Computed values

compound	case	functional	remark	ν̃_harm [cm⁻¹]
α-cristobalite SiO2(101) with 4.9 single silanols per nm²	band of the Hf-N stretch of N bonded to two C and Hf (mixed with the skeletal bend at N bonded to two C and Hf; the lower in wavenumber of 2 such; one mode per cell) at the reacting site after the step O-H* + HfCp(NMe2)3 → O-Hf(C5H5)(NMe2)2* + HNMe2, 1.6 nm² cell	rev-vdW-DF2	such values missed their lab check in r2SCAN+rVV10; the product may have lower forms	479